crystal & space group & system & theory & result \\
\hline
IrNi7GeSi7 & Pm, No. 6 & point defect Zn_{Ni} (site 7 of 7), 1 out of 14 & r2SCAN+rVV10 & density of electronic states g(E) within roughly 0.4 eV on either side of the Fermi level 0.285 states/eV per atom \\
ZrMn2P2 & I4/mmm & (100) surface, 3.8 Å film & DFT-PBEsol & magnetization M 0.23 μB per atom \\
Hf3TiS3Se5 & Pm, No. 6 & - & HISS & calculated smallest direct gap 1.343 eV; hole effective mass (harmonic mean over directions) 0.581 m0 \\
Y3CuO6 & P-1 & Lu substituting for Y (6-fold site), 1 in 9 & MACE-MPA-0 (machine-learned potential) & substitutional energy -0.33 eV \\
Ba4As & Pm-3m, No. 221 & - & r2SCAN+rVV10 & formation energy -0.57 eV atom⁻¹ \\
Pt3Cu4 & I4/mmm, No. 139 & - & HISS & density of electronic states g(E) within roughly 0.2 eV on either side of the Fermi level 0.296 states/eV per atom \\
Y5Co2Pt & Fmmm, No. 69 & - & DFT-PBEsol & density of electronic states g(E) within roughly 0.4 eV on either side of the Fermi level 0.930 states/eV per atom \\
ordered SrS0.2Se0.8 & I4/mmm, No. 139 & (100) surface, d_slab = 8.7 Å & DFT (r2SCAN) & ionization energy 4.30 eV \\